Calculated properties

Calculations on substitutional Cd on the Al site in wurtzite aluminum nitride (1 of 18 replaced) with mBJ yield a total spin magnetic moment of the cell of 1 μ_B and a largest single-site spin moment (m_max) of 0.204 μ_B. Calculations on substitutional N on the O site (next to 3 Mg and 1 Zn) in MgZn2O3 (magnesium zinc oxide) in P3m1 (16.7% N-doped) with TASK yield a total spin magnetic moment of the cell of 0.996 μ_B and a largest single-site spin moment (m_max) of 0.394 μ_B. With DFT (PBE), we obtain for a neutral Ga vacancy (site 4 of 5) in Ga5AlP3Sb3 in P3m1 (36-atom cell) (remark: doubtful: the moment doesn't fit the electron count, so bands are partly filled on this k-mesh) a total spin magnetic moment of the cell of 2.108 μ_B and a largest single-site spin moment (m_max) of 0.167 μ_B. Calculations on substitutional Au on the Cd site in wurtzite cadmium sulfide (1 of 18 replaced) with BLYP (remark: doubtful) yield a total spin magnetic moment of the cell of 0.329 μ_B and a largest single-site spin moment (m_max) of 0.085 μ_B. With DFT (PBE), we obtain for Al substituting for Si in α-quartz SiO2 in P3121 (1 in 9) a total spin magnetic moment of the cell of 1 μ_B and a largest single-site spin moment (m_max) of 0.166 μ_B. Calculations on substitutional Br on the Se site (site 2 of 7) in W4SSe7 in P3m1 (1 of 21 replaced) with DFT (PBE) (remark: doubtful) yield a total spin magnetic moment of the cell of 0.000 μ_B and a largest single-site spin moment (m_max) of 0.000 μ_B. With DFT (LDA), we obtain for a neutral Ti-site vacancy in TiMoSeTe3 in P3m1 (supercell of 24 atoms) a total spin magnetic moment of the cell of 0.000 μ_B and a largest single-site spin moment (m_max) of 0.000 μ_B. Calculations on a neutral S-on-W antisite (next to 3 S and 3 Se) in W2SSe3 in P3m1 (24-atom cell) with DFT (PBE) (remark: doubtful) yield a total spin magnetic moment of the cell of 0.498 μ_B and a largest single-site spin moment (m_max) of 0.082 μ_B. Calculations on substitutional P on the S site (6-fold site) in a sheet of GeBi2S2Te2 (1 of 8 replaced) with DFT (LDA) (remark: doubtful) yield a total spin magnetic moment of the cell of 0.000 μ_B and a largest single-site spin moment (m_max) of 0.000 μ_B. Calculations on substitutional N on the O site (next to 5 Mg and 1 Zn) in Mg5ZnO6 (magnesium zinc oxide) in C2/m (16.7% N-doped) with LAK yield a total spin magnetic moment of the cell of 1 μ_B and a largest single-site spin moment (m_max) of 0.560 μ_B. Calculations on substitutional Cu on the Cd site in CdZn5STe5 in P3m1 (1 of 4 replaced) with r2SCAN+D3(BJ)-ATM (remark: doubtful: the moment doesn't fit the electron count, so bands are partly filled on this k-mesh) yield a total spin magnetic moment of the cell of 0.551 μ_B and a largest single-site spin moment (m_max) of 0.110 μ_B. With DFT (PBEsol), we obtain for substitutional C on the N site (site 2 of 2) in boron nitride in P-6m2 (1 of 18 replaced) a total spin magnetic moment of the cell of 1 μ_B and a largest single-site spin moment (m_max) of 0.176 μ_B.